First-principles data

Within r²SCAN, manganese at the magnesium position (MnMg) in wolframite-type magnesium tungstate (substitution level 1/4) is found to have a net spin moment of the cell of 5 μB.
A (100) film of Ba2MgF6 (barium magnesium fluoride) (approximately 8 Å thick, indexed in the ordered unit cell, with Br on the outermost F sites) was studied in HISS, where its ionization potential equals 7.81 eV.
The (10-10) surface of KSrBi intermetallic (space group No. 194) (film thickness 20.4 Å) was studied in WC, where its work function equals 3.07 eV.
Within MACE-MPA-0 (machine-learned potential), indium at the zinc position (InZn) in Sc2Rh4ZnSn intermetallic (space group No. 166) (substitution level 1/4) is found to have a substitution energy of -0.14 eV.